DFT (r2SCAN) run on tetragonal N2 Sr1 Ti1 (P4/nmm), for T = 600 K finished: cutoff frequency for 50% of the phonon heat transport in 100 nm grains = 113 cm-1, cutoff frequency for 90% of the phonon heat transport in 100 nm grains = 534 cm-1
r2SCAN+rVV10 run on trigonal Ba3 S1 Te2 (P3̄m1), for T = 600 K finished: cutoff frequency for 50% of the phonon heat transport in 100 nm grains = 49 cm-1, cutoff frequency for 90% of the phonon heat transport in 100 nm grains = 84 cm-1
r2SCAN+rVV10 run on tetragonal thorium tetrachloride (ThCl₄) (I4₁/a), for T = 600 K finished: cutoff frequency for 50% of the phonon heat transport in 100 nm grains = 32 cm-1, cutoff frequency for 90% of the phonon heat transport in 100 nm grains = 97 cm-1
DFT (r2SCAN) run on monoclinic Au1 O2 Sr1 (C2/m), for T = 300 K finished: cutoff frequency for 50% of the phonon heat transport in 100 nm grains = 68 cm-1, cutoff frequency for 90% of the phonon heat transport in 100 nm grains = 284 cm-1